Formula  Symmetry  Case  Functional  Calculated band gap [eV]  measured
Hf2OsIn  P4/mmm  on the lattice of Hf2FeIn  HSE06  0.00  -
CoGe2  C2/m  +3% biaxial strain in the (001) plane, other dimensions held  HISS  0.00  unstrained CoGe2 (phase not stated): band gap 0 eV (metallic, no gap)
SrBiO3  P21/c  +1.5% shear strain between [100] and [010]  B3LYP  1.85  -
Pb2MgZnS4  Pmmm, No. 47  -  HSE06  0.00  -
In2Au4SbBi  F222, No. 22  -  HSE06  0.00  -
CoNi4Ru2Si4  P3m1, No. 156  -  HSE06  0.00  -
C4Br4S3  P-1, No. 2  -0.75% isotropic strain within the (010) plane  DSH  3.93  -
Cu6SnWS8  F-43m  -  r2SCAN50  4.38  -